DFT results

Ca3N2 (calcium nitride) (Ia-3, #206), T = 600 K
functional: r2SCAN
median free path of the heat carriers: 31 nm
median lifetime of heat-carrying phonons: 6.8 ps

Mo2O3F (Cmcm, #63)
functional: r2SCAN
Curie-Weiss temperature θ_CW: 396 K

intermetallic WMn2Ni9 (P4/mmm, #123)
functional: r²SCAN with spin–orbit coupling
magnetocrystalline anisotropy coefficient: -0.76 MJ/m³
anisotropy energy E_ani: -0.11 meV per magnetic atom

LiTl3Mn2Cl8 (lithium thallium manganese chloride) (P-3m1, #164)
functional: r²SCAN with spin–orbit coupling
magnetocrystalline anisotropy coefficient: 0.0016 MJ/m³
anisotropy energy E_ani: 0.0019 meV per magnetic atom

K2NiBr2Cl2 (Fmmm, #69)
functional: r²SCAN+U+rVV10
magnetization M: 0.00 μ_B/atom

Li8Nb2O9 (lithium niobium oxide) (P-1, #2), substitutional fluorine impurity at the oxygen site, 2i site at (0.02, 0.36, 0.86)
functional: r²SCAN with HSE06 band edges
remark: further charges may be stable
(+/0) thermodynamic transition level below the conduction band edge: 0.81 eV

Ba3Ca2Si2N6 (C2/c), holes
functional: r²SCAN with spin–orbit coupling
Seebeck coefficient S at T = 300 K and doping concentration 1e+21 cm⁻³: 67 uV/K

(O2)RhF5 (C2/m, #12)
functional: r²SCAN+rVV10
⟨V_Bader⟩(Rh): 9.8 Å3
⟨V_Bader⟩(O): 12.8 Å3
⟨V_Bader⟩(F): 14.1 Å3